Q: What does r²SCAN+U+rVV10 give for Cs4MnCl6 (Cc)?
A: The net moment is 0.0 μB/atom.

Task: estimate the r2SCAN result for Ba3CrS5 (P63/mcm).
Answer: net moment 0.0 μB/atom

Q: What does r2SCAN give for Co₂Rh₅Ir₂ (C2/m, No. 12)?
A: The net moment is 0.0 μB/atom.

Task: estimate the r²SCAN+rVV10 result for EuI2 (P21/c).
Answer: net moment 2.3 μB/atom